First-principles data

According to rev-vdW-DF2, an ordered monolayer of the carboxylic acid C7H5F9O2 (R-COOH → RCOO* + H*, R = 1H,1H,2H,2H-perfluorohexyl, H* on a surface anion) on adsorbate-free monoclinic HfO₂(-111) surface (molecules packed at 2.29 per nm², 1 to a cell) (remark: not checked against measurements) has a reaction energy per molecule relative to the uncoated surface and gas-phase molecules (negative = favorable) of -2.96 eV and an energy change per unit area on reaction of the gas with the uncoated surface (negative if energy is released) of -6.8 eV/nm².
According to BEEF-vdW on rev-vdW-DF2 geometries, an ordered monolayer of the carboxylic acid C7H6O2 (R-COOH → RCOO* + ½ H2, R = phenyl) on clean Nb(110) (molecules packed at 5.21 per nm², 2 to a cell) (remark: not checked against measurements; a carboxylate has bent over, and binds through its carbon too) has a reaction energy per molecule relative to the uncoated surface and gas-phase molecules (negative = favorable) of -2.16 eV.
At the optB88-vdW on rev-vdW-DF2 geometries level, an ordered monolayer of the alcohol C10H5F17O (R-OH → RO* + H*, R = 1H,1H,2H,2H-perfluorodecyl, H* on a surface anion) on pristine anatase TiO₂(101) (molecules packed at 2.07 per nm², 2 to a cell) (remark: not checked against measurements) shows a reaction energy per molecule relative to the uncoated surface and gas-phase molecules (negative = favorable) of -2.09 eV.
At the r2SCAN+rVV10 on rev-vdW-DF2 geometries level, an ordered monolayer of C6H6O (R-OH → RO* + H*, R = phenyl, H* on a surface anion) on clean AlN(10-10) surface (molecules packed at 4.32 per nm², 2 to a cell) (remark: not checked against measurements) shows a reaction energy per molecule relative to the uncoated surface and gas-phase molecules (negative = favorable) of -3.76 eV.
At the rev-vdW-DF2 level, an ordered monolayer of the thiol C12H26S (R-SH → RS* + ½ H2, R = dodecyl) on clean ZrN(100) surface (molecules packed at 3.82 per nm², 2 to a cell) (remark: not checked against measurements) shows a reaction energy per molecule relative to the uncoated surface and gas-phase molecules (negative = favorable) of -2.86 eV, an energy change per unit area on reaction of the gas with the uncoated surface (negative if energy is released) of -10.9 eV/nm² and a work function Φ of the uncoated substrate of 2.73 eV.
According to rev-vdW-DF2, an ordered monolayer of the phosphonic acid C10H6F17O3P (R-PO(OH)2 → RPO3H* + ½ H2, R = 1H,1H,2H,2H-perfluorodecyl) on clean Pt(111) (molecules packed at 3 per nm², 1 to a cell) (remark: not checked against measurements) has a reaction energy per molecule relative to the uncoated surface and gas-phase molecules (negative = favorable) of -1.45 eV, an energy change per unit area on reaction of the gas with the uncoated surface (negative if energy is released) of -4.3 eV/nm² and a work function Φ of the uncoated substrate of 5.98 eV.
At the r2SCAN+rVV10 on rev-vdW-DF2 geometries level, an ordered monolayer of the thiol C4H10S (R-SH → RS* + ½ H2, R = butyl) on bare tetragonal W2N(001), of the β-Mo2N type (5.46 molecules per nm², 1 per cell) (remark: not checked against measurements; the uncoated surface has a lower, rebuilt form) shows a reaction energy per molecule relative to the uncoated surface and gas-phase molecules (negative = favorable) of -2.67 eV.
At the optB88-vdW on rev-vdW-DF2 geometries level, an ordered monolayer of the phosphonic acid C10H6F17O3P (R-PO(OH)2 → RPO3H* + ½ H2, R = 1H,1H,2H,2H-perfluorodecyl) on clean Rh(111) (molecules packed at 2.68 per nm², 1 to a cell) (remark: not checked against measurements) shows a reaction energy per molecule relative to the uncoated surface and gas-phase molecules (negative = favorable) of -2.45 eV.
At the rev-vdW-DF2 level, an ordered monolayer of the thiol C6HF5S (R-SH → RS* + H*, R = pentafluorophenyl, H* on a surface anion) on bare monoclinic ZrO2(-111) (3.38 molecules per nm², 3 per cell) (remark: not checked against measurements) shows a reaction energy per molecule relative to the uncoated surface and gas-phase molecules (negative = favorable) of -1.53 eV and an energy change per unit area on reaction of the gas with the uncoated surface (negative if energy is released) of -5.2 eV/nm².
At the r2SCAN+rVV10 on rev-vdW-DF2 geometries level, an ordered monolayer of the carboxylic acid C12H25NO2 (R-COOH → RCOO* + ½ H2, R = 11-aminoundecyl) on bare Ru(0001) (4.54 molecules per nm², 2 per cell) (remark: not checked against measurements) shows a reaction energy per molecule relative to the uncoated surface and gas-phase molecules (negative = favorable) of -2.47 eV and a work function Φ of the uncoated substrate of 5.16 eV.
According to rev-vdW-DF2, an ordered monolayer of the carboxylic acid C3H6O2 (R-COOH → RCOO* + ½ H2, R = ethyl) on clean Ta(110) (molecules packed at 3.72 per nm², 2 to a cell) (remark: not checked against measurements; a carboxylate has bent over, and binds through its carbon too) has a reaction energy per molecule relative to the uncoated surface and gas-phase molecules (negative = favorable) of -3.58 eV and an energy change per unit area on reaction of the gas with the uncoated surface (negative if energy is released) of -13.3 eV/nm².
At the rev-vdW-DF2 level, an ordered monolayer of the amine C6H7N (R-NH2 → RNH2*, R = phenyl) on bare hex-La₂O₃(0001) (molecules packed at 2.99 per nm², 2 to a cell) (remark: not checked against measurements) shows a reaction energy per molecule relative to the uncoated surface and gas-phase molecules (negative = favorable) of -1.00 eV and an energy change per unit area on reaction of the gas with the uncoated surface (negative if energy is released) of -3.0 eV/nm².
At the r2SCAN+rVV10 on rev-vdW-DF2 geometries level, an ordered monolayer of the amine C18H39N (R-NH2 → RNH2*, R = octadecyl) on clean Pd(111) (molecules packed at 5.09 per nm², 1 to a cell) (remark: not checked against measurements; r2SCAN+rVV10's magnetism here may be an artefact) shows a reaction energy per molecule relative to the uncoated surface and gas-phase molecules (negative = favorable) of -2.31 eV and a work function Φ of the uncoated substrate of 5.34 eV.
According to r2SCAN+rVV10 on rev-vdW-DF2 geometries, an ordered monolayer of the aminosilane C10H17NSi (O-H* + R-SiMe2(NMe2) → O-SiMe2R* + HNMe2, R = phenyl) on hydroxylated wurtzite ZnO(0001), with 5.6 bridging OH per nm² (2.77 molecules per nm², 2 per cell) (remark: not checked against measurements; the polar slab has an unscreened field; includes a rearrangement of the surface) has a reaction energy per molecule relative to the uncoated surface and gas-phase molecules (negative = favorable) of -1.16 eV.
At the rev-vdW-DF2 level, an ordered monolayer of the carboxylic acid C9H18O2 (R-COOH → RCOO* + ½ H2, R = octyl) on clean Al(111) (molecules packed at 4.84 per nm², 1 to a cell) (remark: not checked against measurements; a thicker slab binds a little more weakly) shows a reaction energy per molecule relative to the uncoated surface and gas-phase molecules (negative = favorable) of -2.33 eV and an energy change per unit area on reaction of the gas with the uncoated surface (negative if energy is released) of -11.3 eV/nm².
According to r2SCAN+rVV10 on rev-vdW-DF2 geometries, an ordered monolayer of the amine C10H6F17N (R-NH2 → RNH2*, R = 1H,1H,2H,2H-perfluorodecyl) on bare θ-TaN(0001), ending in Ta (3.84 molecules per nm², 2 per cell) (remark: not checked against measurements; the uncoated surface has a lower, rebuilt form) has a reaction energy per molecule relative to the uncoated surface and gas-phase molecules (negative = favorable) of -2.11 eV.